{"formula": "CuPt-type In0.5Ga0.5As", "xc": "r2SCAN", "remark": "without LO-TO splitting", "ω_max(Γ) [cm⁻¹]": 248}
{"formula": "calcite CaCO3", "sg": "R-3c", "case": "+2.25% shear strain between [1-100] and [0001]", "xc": "WC", "remark": "doubtful", "direction-averaged hole mass mh (harmonic mean) [mₑ]": 2.323}
{"formula": "AlGaScN3", "sg": "Imm2", "xc": "r2SCAN", "computed smallest valence-to-conduction band gap at the same k-point [eV]": 2.548}
{"formula": "NiNaSbO4", "sg": "Imma", "xc": "PBE+U", "magnetization M [Bohr magnetons per atom]": 0.0}
{"formula": "Al2NiPt", "sg": "Pmn21", "case": "[010] axis strained uniaxially by -4.5%", "xc": "PET-MAD-S 1.6 (machine-learned potential)", "energy difference ΔE with respect to the unstrained lattice [meV atom⁻¹]": 9.999, "stress along the uniaxial loading direction (positive for tension) [GPa]": -4.646}
{"formula": "Ti3AlC", "sg": "Pm-3m", "xc": "PBEsol", "mean density of states in a window of roughly ±0.2 eV centred on EF [states/eV per atom]": 0.603}
{"formula": "MnW2C2", "sg": "P4/mbm", "xc": "PBE", "unit-cell parameter a [Å]": 5.945, "c lattice constant [Å]": 2.933}
{"formula": "β-quartz silica", "case": "+2% biaxial (10-10) strain at constant perpendicular cell length", "xc": "non-SCC DFTB (tight binding)", "energy difference ΔE with respect to the unstrained lattice [meV atom⁻¹]": 10.82, "⟨σ∥⟩ (tension positive) [GPa]": 6.430}
{"formula": "GaAl4Sb5", "sg": "R3m", "xc": "TPSS", "remark": "doubtful: it includes the strain energy of another functional's geometry", "E_f [eV per atom]": -0.1}
{"formula": "NbSrO3", "sg": "P4/mbm", "xc": "r2SCAN", "mean density of states in a window of roughly ±0.2 eV centred on EF [states/eV per atom]": 0.245}
{"formula": "ZnK6Te4", "sg": "P63mc", "xc": "PBE", "ρ_calc [g/cm3]": 3.040, "average nearest-neighbor distance [Å]": 3.179, "unit-cell parameter a [Å]": 10.98, "c lattice constant [Å]": 8.477, "mean bond length between the Zn site and its 4 nearest neighbours [Å]": 2.756}
{"formula": "Sn2VSc", "sg": "Pmn21", "case": "treated as non-magnetic", "xc": "r2SCAN", "mean density of states in a window of roughly ±0.2 eV centred on EF [states/eV per atom]": 0.767}